Calculated properties

formula	system	method	remark	result
gaseous Zn(NHtBu)	name: (tert-butylamido)zinc	r2SCAN-D4//ωB97X-D3(BJ)	not checked against measurements; the ion is at best metastable	AIE 7.38 eV
gaseous MoCl4(OiPr)	name: tetrachloro(isopropoxo)molybdenum	PBE0-D3(BJ)//ωB97X-D3(BJ)	not checked against measurements; the ion is at best metastable	AIE 8.40 eV
gaseous SiMe2(CH2tBu)	name: dimethyl(neopentyl)silicon	ωB97M-V//ωB97X-D3(BJ)	not checked against measurements	AIE 5.75 eV
gaseous YCl3(C2H4)	name: trichloro(ethylene)yttrium	B2GP-PLYP-D3(BJ)//ωB97X-D3(BJ)	not checked against measurements; DFT may falsely share the charge between the ion's pieces	adiabatic IE to a weakly bound cationic complex of fragments 10.07 eV
gaseous H2O	name: water	ωB97M-V//ωB97X-D3(BJ)	not checked against measurements	AIE 12.48 eV
gaseous NiBr(NH2)	name: amidobromonickel	PBE0-D3(BJ)//ωB97X-D3(BJ)	not checked against measurements; a ground state's spin is unsure	AIE 9.28 eV
gaseous AlMe3	name: trimethylaluminium (TMA)	r2SCAN-D4//ωB97X-D3(BJ)	-	AIE 8.66 eV
gaseous YF	name: yttrium monofluoride	PBE0-D3(BJ)//ωB97X-D3(BJ)	-	AIE 6.47 eV